Computed values

Ga3AlP2Sb2 (R3m) / PET-OMat-S (machine-learned potential) (remark: without LO-TO splitting) / ω_max(Γ) 410 1/cm